DFT results

r2SCAN predicts that Fe4Bi3GdO12 [Pm, No. 6] has a bulk modulus K of 181 GPa.

r2SCAN gives InPt7 [Fm-3m, No. 225] a bulk modulus K of 244 GPa.

r2SCAN+rVV10 predicts that orthorhombic Ca2Si [Pnma] has a bulk modulus K of 40 GPa.

r2SCAN+rVV10 predicts that Sc5Sb4S [R-3m] has a bulk modulus K of 77 GPa.